Simulation summary

sapphire (aluminum oxide), Co interstitial defect, charge +2, spin 3/2, about Ci symmetry, nucleus: Al with 6 O at 1.82 to 1.99 Å and 1 Co at 2.25 Å, 2.25 Å from the atom with the most spin, mean of 2 alike by PBEsol on HSE06 geometries (remark: the isotropic part lacks core polarization) => isotropic ²⁷Al hyperfine coupling a -6.78 MHz, axial ²⁷Al hyperfine coupling b (A∥ = a + 2b) 1.06 MHz
SiH3SiH2* dissociation to SiH3* and SiH2* on the Si-terminated Mo3Si(110) surface at a precoverage of 5.9 O nm⁻², slab area 1.35 × 10⁻¹⁴ cm² per cell by optB88-vdW//rev-vdW-DF2 (remark: the same calculation in rev-vdW-DF2 missed its lab check on clean surfaces' barriers; the layer rearranges into a higher form than its reference, and a lower one may exist; an adsorbate has partly split) => activation barrier from the adsorbed reactant 0.39 eV
AlH2I on Al-terminated NiAl(100) by rev-vdW-DF2 => zero-point energy change on adsorption 0.05 eV, net Bader charge on the adsorbate -1.48 e, work function change on adsorption (one adsorbate per 1.0 nm²) 0.03 eV, highest harmonic wavenumber of the adsorbate 1420 cm-1
InGaZnO4 (amorphous), one Ar atom by r2SCAN+rVV10 (remark: not checked against measurements; a learned potential made the glass) => solution energy at the lowest site (from the free gas, negative if bound, median over 5 cells) 1.28 eV, solution energy at the lowest site with zero-point energy (from the free gas, negative if bound, median over 5 cells) 1.32 eV